Relaxed structures from a DFT study of these cases:
- a 2-atom Co cluster on hydroxylated monoclinic HfO2(-111), with 2.3 terminal OH and 2.3 bridging OH per nm²
- a single Co adatom on hydroxylated monoclinic HfO2(-111), with 2.3 terminal OH and 2.3 bridging OH per nm²
- a 3-atom Co cluster on hydroxylated monoclinic HfO2(-111), with 2.3 terminal OH and 2.3 bridging OH per nm²
- a 4-atom Co cluster on hydroxylated monoclinic HfO2(-111), with 2.3 terminal OH and 2.3 bridging OH per nm²
- a 5-atom Co cluster on hydroxylated monoclinic HfO2(-111), with 2.3 terminal OH and 2.3 bridging OH per nm²
- a 6-atom Co cluster on hydroxylated monoclinic HfO2(-111), with 2.3 terminal OH and 2.3 bridging OH per nm²

They can include metastable forms and reference structures, such as a clean host or a free molecule. Learned potentials proposed many of the starting structures, and made any amorphous part.

A slab (Co3H12Hf36O78, net moment 5 μB), relaxed in rev-vdW-DF2 with the first 45 atoms held:
129
Lattice="11.8704 0 0 -4.9449 11.0328 0 0 0 29.8" pbc="T T F"
H 5.752 0.768 2.002
H 0.146 4.445 2.002
H 6.412 8.123 2.002
O 6.536 0.736 2.554
O 0.931 4.414 2.554
O 7.197 8.091 2.554
H 7.313 2.318 2.788
H 1.708 5.995 2.788
H -3.897 9.673 2.788
O 7.826 3.063 3.194
O 2.221 6.74 3.194
O -3.384 10.418 3.194
O 10.59 0.437 3.717
O 4.985 4.115 3.717
O -0.62 7.792 3.717
O 4.18 0.523 3.891
O -1.425 4.201 3.891
O 4.84 7.878 3.891
O 1.743 1.993 4.308
Hf 9.5 2.306 4.263
O 8.008 5.67 4.308
Hf 3.895 5.984 4.263
O 2.403 9.348 4.308
Hf -1.71 9.662 4.263
Hf 6.26 0.164 4.484
O 8.253 0.694 4.527
Hf 3.756 2.563 4.467
Hf 0.655 3.842 4.484
O 2.648 4.372 4.527
Hf -1.849 6.241 4.467
Hf 6.92 7.519 4.484
O -2.957 8.05 4.527
Hf 4.416 9.918 4.467
Hf 0.508 0.409 4.787
Hf 6.773 4.087 4.787
Hf 1.168 7.764 4.787
O 5.818 2.115 5.187
O 0.212 5.793 5.187
O 6.478 9.47 5.187
O -0.556 2.245 5.378
O 5.71 5.923 5.378
O 0.105 9.6 5.378
O 8.502 3.201 5.728
O 2.897 6.879 5.728
O -2.708 10.556 5.728
O 3.683 2.778 6.447
O 4.365 10.155 6.44
O -1.888 6.457 6.458
O 6.615 0.163 6.8
O 1.032 3.848 6.838
O 7.287 7.508 6.805
O 0.197 0.297 6.952
O 6.469 3.983 6.967
O 0.869 7.636 6.974
Hf 5.47 1.987 7.322
Hf -0.101 5.652 7.32
Hf 6.152 9.337 7.305
O 4.21 0.389 7.596
Hf -0.265 2.291 7.568
O -1.385 4.093 7.593
Hf 5.992 5.971 7.601
O 4.865 7.778 7.554
Hf 0.394 9.64 7.566
O 9.635 1.688 7.718
O 4.015 5.356 7.737
O -1.577 9.006 7.719
Hf 8.504 3.504 7.768
Hf 2.913 7.18 7.76
Hf -2.706 10.829 7.769
Hf 8.356 0.13 8
Hf -2.852 7.459 8.025
Hf 2.79 3.758 8.08
O 2.428 9.183 8.349
O 1.735 1.768 8.389
O 8.041 5.481 8.379
O 7.233 1.961 8.549
O -3.991 9.296 8.543
O 1.64 5.622 8.648
O 4.49 2.876 8.885
O -1.049 6.578 8.94
O 5.189 10.335 8.883
O -0.281 2.627 9.634
O 6.033 6.388 9.604
O 0.38 9.897 9.618
O 8.86 3.538 9.942
O 3.241 7.313 9.899
O -2.385 10.845 9.934
O 8.021 0.03 10.128
O -3.155 7.363 10.139
O 2.385 3.586 10.212
Hf 1.46 1.649 10.53
Hf 7.71 5.408 10.519
Hf 2.152 9.068 10.507
Hf 7.594 1.995 10.806
O 6.501 3.804 10.784
Hf 2.084 5.673 10.803
O 5.615 1.329 10.89
Hf -1.083 6.887 10.9
O 6.237 8.783 10.868
Hf -3.635 9.277 10.873
Hf 5.138 10.602 10.851
O 0.216 0.103 11.007
Hf 4.507 3.157 10.98
O 4.163 5.215 11.037
O 0.925 7.476 10.978
Hf -1.254 3.484 11.142
Hf -0.612 10.761 11.135
O 0.124 5.098 11.211
Hf 4.943 7.217 11.179
O 9.603 1.606 11.525
O -1.534 8.889 11.519
O -2.341 5.337 11.61
O 3.902 9.125 11.646
O 3.106 1.389 11.795
O 0.377 2.582 12.22
O 6.649 6.362 12.173
O 1.083 9.973 12.211
O 3.178 6.617 12.622
H 7.173 7.096 12.614
H 0.949 3.22 12.701
H 1.575 10.65 12.716
O 7.968 8.694 12.816
O 7.25 2.119 12.93
Co 3.911 4.714 13.033
H 2.759 7.247 13.234
Co 3.523 2.547 13.313
H -3.098 8.658 13.358
H 8.031 2.062 13.507
Co 5.563 3.023 13.498

A slab (Co3H12Hf36O78, net moment 5 μB), relaxed in PBEsol with the first 45 atoms held:
129
Lattice="11.8704 0 0 -4.9449 11.0328 0 0 0 29.8" pbc="T T F"
H 5.752 0.768 2.002
H 0.146 4.445 2.002
H 6.412 8.123 2.002
O 6.536 0.736 2.554
O 0.931 4.414 2.554
O 7.197 8.091 2.554
H 7.313 2.318 2.788
H 1.708 5.995 2.788
H -3.897 9.673 2.788
O 7.826 3.063 3.194
O 2.221 6.74 3.194
O -3.384 10.418 3.194
O 10.59 0.437 3.717
O 4.985 4.115 3.717
O -0.62 7.792 3.717
O 4.18 0.523 3.891
O -1.425 4.201 3.891
O 4.84 7.878 3.891
O 1.743 1.993 4.308
Hf 9.5 2.306 4.263
O 8.008 5.67 4.308
Hf 3.895 5.984 4.263
O 2.403 9.348 4.308
Hf -1.71 9.662 4.263
Hf 6.26 0.164 4.484
O 8.253 0.694 4.527
Hf 3.756 2.563 4.467
Hf 0.655 3.842 4.484
O 2.648 4.372 4.527
Hf -1.849 6.241 4.467
Hf 6.92 7.519 4.484
O -2.957 8.05 4.527
Hf 4.416 9.918 4.467
Hf 0.508 0.409 4.787
Hf 6.773 4.087 4.787
Hf 1.168 7.764 4.787
O 5.818 2.115 5.187
O 0.212 5.793 5.187
O 6.478 9.47 5.187
O -0.556 2.245 5.378
O 5.71 5.923 5.378
O 0.105 9.6 5.378
O 8.502 3.201 5.728
O 2.897 6.879 5.728
O -2.708 10.556 5.728
O 3.692 2.78 6.437
O -1.89 6.456 6.44
O 4.369 10.143 6.423
O 6.607 0.165 6.776
O 1.021 3.846 6.811
O 7.282 7.504 6.796
O 0.207 0.303 6.933
O 6.471 3.988 6.945
O 0.867 7.641 6.948
Hf 5.475 1.984 7.295
Hf -0.106 5.649 7.293
Hf 6.155 9.331 7.281
Hf -0.266 2.294 7.539
Hf 0.396 9.639 7.529
O 4.215 0.401 7.584
O -1.388 4.096 7.576
Hf 5.992 5.97 7.582
O 4.876 7.774 7.557
O 9.634 1.702 7.703
O 4.015 5.362 7.708
Hf 2.912 7.185 7.743
O -1.576 9.02 7.705
Hf 8.5 3.511 7.758
Hf -2.701 10.841 7.755
Hf 8.359 0.143 7.957
Hf 2.776 3.787 8.034
Hf -2.85 7.465 7.997
O 2.429 9.177 8.309
O 1.741 1.781 8.362
O 8.022 5.483 8.37
O 7.227 1.967 8.501
O -3.978 9.303 8.506
O 1.638 5.629 8.585
O 5.202 10.355 8.818
O 4.516 2.944 8.86
O -1.058 6.599 8.882
O -0.257 2.654 9.578
O 5.988 6.296 9.6
O 0.396 9.909 9.557
O 8.804 3.546 9.922
O 3.248 7.28 9.86
O -2.387 10.872 9.911
O 8.032 0.021 10.034
O 2.415 3.624 10.131
O -3.166 7.358 10.09
Hf 1.454 1.686 10.491
Hf 7.691 5.392 10.518
Hf 2.162 9.078 10.462
O 5.584 1.37 10.798
Hf 7.589 1.943 10.784
Hf 2.054 5.703 10.767
Hf -1.097 6.895 10.83
O 6.246 8.796 10.787
Hf -3.627 9.291 10.788
Hf 5.154 10.622 10.769
O 0.235 0.114 10.937
Hf 4.51 3.17 10.883
O 0.912 7.494 10.914
O 6.514 3.768 11.008
Hf -1.259 3.501 11.062
O 0.103 5.125 11.085
Hf 4.957 7.237 11.139
Hf -0.571 10.747 11.061
O 4.166 5.19 11.183
O 9.657 1.617 11.397
O -1.535 8.9 11.44
O -2.339 5.352 11.543
O 3.93 9.151 11.544
O 3.195 1.454 11.695
O 0.332 2.606 12.126
O 6.676 6.437 12.112
O 1.128 10.046 12.088
O 3.188 6.811 12.52
H 7.212 7.213 12.498
H 1.657 10.854 12.454
O 7.34 1.209 12.683
H 0.932 3.145 12.728
O 7.975 8.671 12.717
Co 3.364 4.899 12.985
Co 3.087 2.614 13.125
H 2.756 7.488 13.072
H 8.161 1.144 13.197
H -3.072 8.604 13.228
Co 2.351 4.001 14.587

A slab (Co3H12Hf36O78, net moment 5 μB), relaxed in rev-vdW-DF2 with the first 45 atoms held:
129
Lattice="11.8704 0 0 -4.9449 11.0328 0 0 0 29.8" pbc="T T F"
H 5.752 0.768 2.002
H 0.146 4.445 2.002
H 6.412 8.123 2.002
O 6.536 0.736 2.554
O 0.931 4.414 2.554
O 7.197 8.091 2.554
H 7.313 2.318 2.788
H 1.708 5.995 2.788
H -3.897 9.673 2.788
O 7.826 3.063 3.194
O 2.221 6.74 3.194
O -3.384 10.418 3.194
O 10.59 0.437 3.717
O 4.985 4.115 3.717
O -0.62 7.792 3.717
O 4.18 0.523 3.891
O -1.425 4.201 3.891
O 4.84 7.878 3.891
O 1.743 1.993 4.308
Hf 9.5 2.306 4.263
O 8.008 5.67 4.308
Hf 3.895 5.984 4.263
O 2.403 9.348 4.308
Hf -1.71 9.662 4.263
Hf 6.26 0.164 4.484
O 8.253 0.694 4.527
Hf 3.756 2.563 4.467
Hf 0.655 3.842 4.484
O 2.648 4.372 4.527
Hf -1.849 6.241 4.467
Hf 6.92 7.519 4.484
O -2.957 8.05 4.527
Hf 4.416 9.918 4.467
Hf 0.508 0.409 4.787
Hf 6.773 4.087 4.787
Hf 1.168 7.764 4.787
O 5.818 2.115 5.187
O 0.212 5.793 5.187
O 6.478 9.47 5.187
O -0.556 2.245 5.378
O 5.71 5.923 5.378
O 0.105 9.6 5.378
O 8.502 3.201 5.728
O 2.897 6.879 5.728
O -2.708 10.556 5.728
O 4.364 10.142 6.437
O 3.687 2.778 6.452
O -1.895 6.453 6.457
O 6.611 0.162 6.79
O 1.027 3.845 6.828
O 7.287 7.499 6.812
O 0.203 0.3 6.951
O 6.467 3.985 6.964
O 0.864 7.635 6.969
Hf 5.476 1.986 7.318
Hf -0.107 5.652 7.317
Hf 6.155 9.334 7.304
O 4.214 0.399 7.61
Hf -0.266 2.29 7.564
O -1.389 4.093 7.601
Hf 5.991 5.965 7.612
O 4.875 7.772 7.582
Hf 0.396 9.636 7.555
O 9.634 1.692 7.717
O 4.012 5.354 7.724
O -1.577 9.008 7.719
Hf 8.498 3.503 7.777
Hf 2.912 7.179 7.762
Hf -2.702 10.831 7.772
Hf 8.356 0.134 7.989
Hf -2.854 7.454 8.031
Hf 2.776 3.773 8.066
O 2.431 9.173 8.34
O 1.744 1.775 8.39
O 8.026 5.475 8.403
O 7.223 1.962 8.536
O -3.983 9.296 8.541
O 1.633 5.621 8.63
O 4.519 2.935 8.904
O -1.059 6.585 8.931
O 5.204 10.349 8.861
O -0.262 2.643 9.621
O 5.987 6.286 9.643
O 0.388 9.896 9.598
O 3.255 7.279 9.897
O -2.381 10.859 9.946
O 8.811 3.536 9.961
O 8.027 0.015 10.087
O -3.173 7.347 10.146
O 2.41 3.608 10.188
Hf 1.458 1.67 10.531
Hf 2.162 9.07 10.508
Hf 7.693 5.377 10.565
O 5.582 1.351 10.848
Hf 2.056 5.691 10.817
O 6.245 8.774 10.832
Hf 5.153 10.613 10.826
Hf 7.587 1.934 10.859
Hf 4.503 3.156 10.949
Hf -1.099 6.884 10.892
Hf -3.63 9.279 10.862
O 0.234 0.104 10.989
O 0.91 7.487 10.955
Hf -1.259 3.486 11.127
O 6.51 3.76 11.063
Hf -0.581 10.738 11.116
O 0.107 5.111 11.16
O 4.16 5.183 11.227
Hf 4.947 7.225 11.2
O 9.664 1.604 11.465
O -1.536 8.885 11.508
O -2.348 5.336 11.622
O 3.925 9.143 11.619
O 3.181 1.442 11.764
O 0.354 2.587 12.194
O 6.66 6.403 12.193
O 1.119 10.016 12.166
O 3.155 6.79 12.584
H 7.187 7.146 12.613
H 1.635 10.794 12.558
O 7.333 1.266 12.782
H 0.941 3.123 12.792
O -3.909 8.739 12.816
Co 3.418 4.856 13.075
H 2.725 7.464 13.14
H 8.132 1.23 13.332
Co 3.176 2.551 13.276
H -3.111 8.704 13.367
Co 2.566 3.952 14.799

A slab (Co4H12Hf36O78, net moment 6 μB), relaxed in r2SCAN+rVV10 with the first 45 atoms held:
130
Lattice="11.8704 0 0 -4.9449 11.0328 0 0 0 29.8" pbc="T T F"
H 5.752 0.768 2.002
H 0.146 4.445 2.002
H 6.412 8.123 2.002
O 6.536 0.736 2.554
O 0.931 4.414 2.554
O 7.197 8.091 2.554
H 7.313 2.318 2.788
H 1.708 5.995 2.788
H -3.897 9.673 2.788
O 7.826 3.063 3.194
O 2.221 6.74 3.194
O -3.384 10.418 3.194
O 10.59 0.437 3.717
O 4.985 4.115 3.717
O -0.62 7.792 3.717
O 4.18 0.523 3.891
O -1.425 4.201 3.891
O 4.84 7.878 3.891
O 1.743 1.993 4.308
Hf 9.5 2.306 4.263
O 8.008 5.67 4.308
Hf 3.895 5.984 4.263
O 2.403 9.348 4.308
Hf -1.71 9.662 4.263
Hf 6.26 0.164 4.484
O 8.253 0.694 4.527
Hf 3.756 2.563 4.467
Hf 0.655 3.842 4.484
O 2.648 4.372 4.527
Hf -1.849 6.241 4.467
Hf 6.92 7.519 4.484
O -2.957 8.05 4.527
Hf 4.416 9.918 4.467
Hf 0.508 0.409 4.787
Hf 6.773 4.087 4.787
Hf 1.168 7.764 4.787
O 5.818 2.115 5.187
O 0.212 5.793 5.187
O 6.478 9.47 5.187
O -0.556 2.245 5.378
O 5.71 5.923 5.378
O 0.105 9.6 5.378
O 8.502 3.201 5.728
O 2.897 6.879 5.728
O -2.708 10.556 5.728
O 3.711 2.778 6.436
O -1.911 6.433 6.43
O 4.353 10.126 6.436
O 6.622 0.163 6.8
O 1.007 3.828 6.797
O 7.265 7.503 6.779
O 0.199 0.301 6.942
O 6.467 3.972 6.944
O 0.867 7.652 6.94
Hf 5.497 1.984 7.3
Hf -0.118 5.653 7.297
Hf 6.149 9.334 7.288
Hf 5.994 5.953 7.546
Hf 0.394 9.636 7.541
O 4.23 0.414 7.602
Hf -0.275 2.279 7.589
O -1.38 4.088 7.62
O 4.882 7.763 7.624
O 9.615 1.685 7.694
O 4.016 5.35 7.681
Hf 2.907 7.165 7.75
O -1.578 9.038 7.67
Hf -2.697 10.848 7.738
Hf 8.518 3.507 7.76
Hf 8.36 0.121 8.003
Hf 2.749 3.786 7.987
Hf -2.853 7.479 7.967
O 1.797 1.794 8.323
O 8.017 5.482 8.35
O 2.431 9.144 8.35
O 1.623 5.623 8.522
O -3.978 9.316 8.485
O 7.239 1.973 8.551
O -1.057 6.688 8.834
O 5.202 10.347 8.841
O 4.536 2.972 8.866
O -0.258 2.481 9.611
O 5.962 6.189 9.589
O 0.393 9.927 9.573
O 8.841 3.594 9.944
O 3.186 7.184 9.919
O -2.4 10.87 9.903
O -3.187 7.365 10.035
O 2.403 3.649 10.099
O 3.068 11.006 10.1
Hf 1.476 1.645 10.458
Hf 7.705 5.378 10.516
Hf 2.14 9.037 10.489
O 6.257 8.701 10.73
Hf 7.625 1.98 10.816
Hf 4.475 3.208 10.821
O -0.056 5.084 10.786
Hf 1.946 5.602 10.788
Hf -1.105 6.951 10.796
Hf -3.623 9.269 10.801
Hf 5.158 10.508 10.802
O 5.633 1.412 10.878
O 0.254 0.05 11.025
O 6.48 3.784 10.981
O 0.898 7.467 10.963
Hf -0.594 10.835 11.039
Hf 4.982 7.125 11.052
Hf -1.302 3.456 11.188
O 9.683 1.439 11.372
O 4 5.232 11.434
O -1.543 8.953 11.412
O 3.272 1.635 11.558
O 3.916 8.983 11.577
O -2.449 5.63 11.672
O 0.516 2.576 12.12
O 6.64 6.377 12.123
O 1.081 10.031 12.11
H 7.167 7.129 12.511
H 1.652 10.696 12.538
O 7.964 8.643 12.718
H 0.249 1.953 12.811
O 1.656 5.238 12.823
O 7.523 1.389 12.859
Co 9.179 2.426 13.173
Co 9.548 4.62 13.254
H -3.122 8.585 13.271
H 6.795 1.718 13.394
H 2.451 5.206 13.362
Co 0.057 4.25 13.485
Co -1.437 3.388 14.888

A slab (Co4H12Hf36O78, net moment 8 μB), relaxed in r2SCAN+rVV10 with the first 45 atoms held:
130
Lattice="11.8704 0 0 -4.9449 11.0328 0 0 0 29.8" pbc="T T F"
H 5.752 0.768 2.002
H 0.146 4.445 2.002
H 6.412 8.123 2.002
O 6.536 0.736 2.554
O 0.931 4.414 2.554
O 7.197 8.091 2.554
H 7.313 2.318 2.788
H 1.708 5.995 2.788
H -3.897 9.673 2.788
O 7.826 3.063 3.194
O 2.221 6.74 3.194
O -3.384 10.418 3.194
O 10.59 0.437 3.717
O 4.985 4.115 3.717
O -0.62 7.792 3.717
O 4.18 0.523 3.891
O -1.425 4.201 3.891
O 4.84 7.878 3.891
O 1.743 1.993 4.308
Hf 9.5 2.306 4.263
O 8.008 5.67 4.308
Hf 3.895 5.984 4.263
O 2.403 9.348 4.308
Hf -1.71 9.662 4.263
Hf 6.26 0.164 4.484
O 8.253 0.694 4.527
Hf 3.756 2.563 4.467
Hf 0.655 3.842 4.484
O 2.648 4.372 4.527
Hf -1.849 6.241 4.467
Hf 6.92 7.519 4.484
O -2.957 8.05 4.527
Hf 4.416 9.918 4.467
Hf 0.508 0.409 4.787
Hf 6.773 4.087 4.787
Hf 1.168 7.764 4.787
O 5.818 2.115 5.187
O 0.212 5.793 5.187
O 6.478 9.47 5.187
O -0.556 2.245 5.378
O 5.71 5.923 5.378
O 0.105 9.6 5.378
O 8.502 3.201 5.728
O 2.897 6.879 5.728
O -2.708 10.556 5.728
O 3.708 2.785 6.44
O -1.891 6.473 6.43
O 4.353 10.127 6.428
O 6.622 0.164 6.794
O 1.02 3.827 6.783
O 7.272 7.506 6.805
O 0.208 0.309 6.941
O 0.86 7.651 6.944
O 6.471 3.975 6.95
Hf 5.496 1.983 7.295
Hf -0.107 5.653 7.29
Hf 6.133 9.339 7.312
Hf -0.268 2.289 7.538
Hf 0.391 9.644 7.531
O 4.221 0.416 7.572
O -1.391 4.094 7.55
Hf 5.996 5.96 7.586
O 4.879 7.754 7.616
O 9.631 1.693 7.713
Hf 8.511 3.506 7.743
O 4.019 5.341 7.687
O -1.571 9.034 7.704
Hf -2.694 10.856 7.742
Hf 2.909 7.152 7.756
Hf 8.381 0.119 8.004
Hf 2.753 3.796 8.002
Hf -2.85 7.471 7.981
O 1.778 1.803 8.348
O 8.061 5.483 8.334
O 2.412 9.146 8.34
O 7.224 1.968 8.544
O 1.616 5.614 8.522
O -3.962 9.322 8.503
O 5.17 10.315 8.83
O 4.539 2.948 8.886
O -1.072 6.611 8.866
O -0.216 2.716 9.548
O 6 6.162 9.61
O 0.38 9.979 9.575
O 8.825 3.543 9.908
O 3.212 7.158 9.902
O -2.352 10.891 9.906
O 8.023 0.027 10.1
O 2.429 3.685 10.124
O -3.17 7.369 10.086
Hf 2.104 9.02 10.433
Hf 1.5 1.717 10.472
Hf 7.736 5.361 10.483
O 0.239 0.158 10.722
Hf -3.618 9.337 10.748
Hf 7.615 1.955 10.793
Hf 4.505 3.205 10.845
Hf -1.121 6.901 10.814
O 6.304 8.763 10.773
Hf 2.039 5.646 10.854
O 0.873 7.477 10.894
Hf 5.175 10.6 10.876
O 5.643 1.388 10.981
Hf -1.242 3.524 11.031
O 6.534 3.753 11.018
O 0.057 5.105 10.979
Hf 4.996 7.207 11.14
Hf -0.606 10.817 11.075
O 9.672 1.654 11.422
O -1.581 8.913 11.448
O 3.888 9.031 11.384
O 4.074 5.161 11.465
O 3.261 1.645 11.574
O -2.334 5.349 11.564
O 0.338 2.576 12.121
O 6.801 6.381 12.053
O 1.08 9.962 12.117
H 1.68 10.563 12.585
H 0.037 1.859 12.706
O -3.861 9.698 12.822
O 7.659 1.533 12.894
O 1.975 5.568 12.937
H 6.781 6.186 12.992
Co 9.352 0.513 13.28
Co 3.657 6.536 13.266
Co 4.332 8.912 13.34
H 6.868 1.583 13.437
H 1.157 5.758 13.403
H -3.232 9.268 13.408
Co 6.175 10.142 13.446

A slab (Co4H12Hf36O78, net moment 6 μB), relaxed in r2SCAN+rVV10 with the first 45 atoms held:
130
Lattice="11.8704 0 0 -4.9449 11.0328 0 0 0 29.8" pbc="T T F"
H 5.752 0.768 2.002
H 0.146 4.445 2.002
H 6.412 8.123 2.002
O 6.536 0.736 2.554
O 0.931 4.414 2.554
O 7.197 8.091 2.554
H 7.313 2.318 2.788
H 1.708 5.995 2.788
H -3.897 9.673 2.788
O 7.826 3.063 3.194
O 2.221 6.74 3.194
O -3.384 10.418 3.194
O 10.59 0.437 3.717
O 4.985 4.115 3.717
O -0.62 7.792 3.717
O 4.18 0.523 3.891
O -1.425 4.201 3.891
O 4.84 7.878 3.891
O 1.743 1.993 4.308
Hf 9.5 2.306 4.263
O 8.008 5.67 4.308
Hf 3.895 5.984 4.263
O 2.403 9.348 4.308
Hf -1.71 9.662 4.263
Hf 6.26 0.164 4.484
O 8.253 0.694 4.527
Hf 3.756 2.563 4.467
Hf 0.655 3.842 4.484
O 2.648 4.372 4.527
Hf -1.849 6.241 4.467
Hf 6.92 7.519 4.484
O -2.957 8.05 4.527
Hf 4.416 9.918 4.467
Hf 0.508 0.409 4.787
Hf 6.773 4.087 4.787
Hf 1.168 7.764 4.787
O 5.818 2.115 5.187
O 0.212 5.793 5.187
O 6.478 9.47 5.187
O -0.556 2.245 5.378
O 5.71 5.923 5.378
O 0.105 9.6 5.378
O 8.502 3.201 5.728
O 2.897 6.879 5.728
O -2.708 10.556 5.728
O 3.689 2.776 6.432
O -1.883 6.459 6.443
O 4.369 10.153 6.426
O 6.611 0.162 6.784
O 1.026 3.847 6.815
O 7.285 7.508 6.789
O 0.195 0.299 6.935
O 6.469 3.986 6.95
O 0.868 7.64 6.957
Hf 5.471 1.988 7.304
Hf -0.097 5.654 7.303
Hf 6.153 9.337 7.289
Hf -0.27 2.292 7.539
O 4.87 7.778 7.537
Hf 0.392 9.64 7.541
O 4.215 0.392 7.579
O -1.382 4.096 7.569
Hf 5.99 5.973 7.576
O 9.632 1.695 7.7
Hf 8.511 3.513 7.748
O 4.019 5.361 7.717
Hf 2.918 7.182 7.744
O -1.575 9.014 7.703
Hf -2.699 10.835 7.749
Hf 8.357 0.133 7.966
Hf 2.785 3.772 8.04
Hf -2.851 7.464 7.993
O 1.736 1.776 8.348
O 8.041 5.488 8.348
O 2.432 9.183 8.317
O 7.236 1.969 8.511
O -3.985 9.303 8.507
O 1.644 5.628 8.605
O 4.489 2.89 8.849
O 5.185 10.342 8.843
O -1.054 6.591 8.899
O -0.277 2.635 9.59
O 6.034 6.382 9.571
O 0.395 9.909 9.581
O 8.855 3.548 9.903
O 3.245 7.305 9.862
O -2.385 10.86 9.898
O 8.021 0.036 10.078
O 2.396 3.601 10.144
O -3.157 7.369 10.095
Hf 1.45 1.668 10.469
Hf 7.709 5.414 10.478
Hf 2.158 9.07 10.461
Hf 7.595 1.998 10.739
O 6.502 3.806 10.747
O 5.614 1.349 10.845
Hf 2.083 5.677 10.781
Hf -1.081 6.898 10.846
O 6.24 8.797 10.818
Hf -3.634 9.288 10.812
Hf 5.144 10.617 10.797
O 0.22 0.114 10.935
Hf 4.506 3.173 10.914
O 0.927 7.48 10.925
O 4.176 5.211 11.033
Hf -1.252 3.501 11.082
O 0.117 5.109 11.133
Hf 4.949 7.233 11.121
Hf -0.604 10.772 11.074
O -1.525 8.904 11.444
O 9.61 1.616 11.45
O -2.337 5.349 11.546
O 3.91 9.142 11.573
O 3.115 1.425 11.705
O 0.379 2.603 12.143
O 6.649 6.376 12.112
O 1.09 9.984 12.139
O 3.2 6.692 12.543
H 0.957 3.223 12.626
H 7.167 7.09 12.555
H 1.566 10.658 12.642
O -3.885 8.735 12.748
O 7.266 2.076 12.844
Co 3.781 4.765 12.973
H 2.794 7.333 13.136
Co 3.431 2.499 13.206
H -3.086 8.706 13.28
H 8.046 2.032 13.405
Co 5.608 2.867 13.539
Co 4.093 3.774 14.988

A slab (Co4H12Hf36O78, net moment 8 μB), relaxed in PBEsol with the first 45 atoms held:
130
Lattice="11.8704 0 0 -4.9449 11.0328 0 0 0 29.8" pbc="T T F"
H 5.752 0.768 2.002
H 0.146 4.445 2.002
H 6.412 8.123 2.002
O 6.536 0.736 2.554
O 0.931 4.414 2.554
O 7.197 8.091 2.554
H 7.313 2.318 2.788
H 1.708 5.995 2.788
H -3.897 9.673 2.788
O 7.826 3.063 3.194
O 2.221 6.74 3.194
O -3.384 10.418 3.194
O 10.59 0.437 3.717
O 4.985 4.115 3.717
O -0.62 7.792 3.717
O 4.18 0.523 3.891
O -1.425 4.201 3.891
O 4.84 7.878 3.891
O 1.743 1.993 4.308
Hf 9.5 2.306 4.263
O 8.008 5.67 4.308
Hf 3.895 5.984 4.263
O 2.403 9.348 4.308
Hf -1.71 9.662 4.263
Hf 6.26 0.164 4.484
O 8.253 0.694 4.527
Hf 3.756 2.563 4.467
Hf 0.655 3.842 4.484
O 2.648 4.372 4.527
Hf -1.849 6.241 4.467
Hf 6.92 7.519 4.484
O -2.957 8.05 4.527
Hf 4.416 9.918 4.467
Hf 0.508 0.409 4.787
Hf 6.773 4.087 4.787
Hf 1.168 7.764 4.787
O 5.818 2.115 5.187
O 0.212 5.793 5.187
O 6.478 9.47 5.187
O -0.556 2.245 5.378
O 5.71 5.923 5.378
O 0.105 9.6 5.378
O 8.502 3.201 5.728
O 2.897 6.879 5.728
O -2.708 10.556 5.728
O 3.71 2.794 6.441
O -1.889 6.479 6.431
O 4.352 10.129 6.425
O 6.62 0.169 6.793
O 1.022 3.831 6.783
O 7.273 7.505 6.808
O 0.214 0.313 6.939
O 6.476 3.977 6.948
O 0.862 7.652 6.941
Hf 5.494 1.982 7.29
Hf -0.108 5.65 7.284
Hf 6.132 9.334 7.304
Hf -0.262 2.296 7.537
O -1.393 4.093 7.54
Hf 0.394 9.65 7.526
O 4.217 0.418 7.564
Hf 6.001 5.961 7.582
O 4.877 7.752 7.611
O 9.637 1.697 7.719
Hf 8.508 3.503 7.744
O 4.021 5.344 7.689
O -1.568 9.037 7.712
Hf -2.7 10.857 7.742
Hf 2.902 7.149 7.754
Hf 8.382 0.127 8.003
Hf 2.754 3.806 8.011
Hf -2.848 7.476 7.987
O 8.066 5.481 8.337
O 2.404 9.149 8.337
O 1.776 1.81 8.351
O 7.224 1.969 8.544
O 1.614 5.614 8.521
O -3.959 9.321 8.498
O 5.165 10.312 8.815
O 4.538 2.947 8.889
O -1.072 6.602 8.868
O -0.21 2.741 9.548
O 5.998 6.144 9.605
O 0.38 9.998 9.57
O 8.832 3.531 9.918
O 3.207 7.156 9.893
O -2.351 10.896 9.907
O 8.029 0.035 10.095
O 2.441 3.703 10.137
O -3.164 7.376 10.088
Hf 2.094 9.024 10.424
Hf 1.504 1.724 10.469
Hf 7.742 5.352 10.479
O 0.243 0.167 10.7
Hf 7.622 1.952 10.808
Hf 4.509 3.206 10.846
Hf -1.126 6.902 10.812
O 6.308 8.769 10.752
Hf -3.615 9.346 10.753
Hf 2.049 5.669 10.873
O 0.864 7.487 10.884
Hf 5.187 10.603 10.859
O 5.646 1.399 11.003
Hf -1.23 3.529 11.041
O 6.537 3.751 11.021
O 0.068 5.116 11.027
Hf 5.007 7.208 11.115
Hf -0.603 10.822 11.076
O 3.89 9.027 11.358
O 9.677 1.654 11.458
O 4.068 5.169 11.516
O -1.585 8.925 11.458
O 3.267 1.651 11.567
O -2.33 5.352 11.555
O 6.803 6.379 12.033
O 0.326 2.545 12.121
O 1.089 9.975 12.107
H 1.708 10.604 12.542
H -0.028 1.79 12.65
O -3.919 9.682 12.819
O 7.668 1.5 12.903
O 2.011 5.724 12.962
H 6.79 6.241 12.992
Co 9.359 0.453 13.211
Co 3.739 6.555 13.205
Co 4.289 8.906 13.245
H 1.23 6.058 13.431
H -3.267 9.304 13.432
Co 6.093 10.084 13.401
H 6.881 1.55 13.467
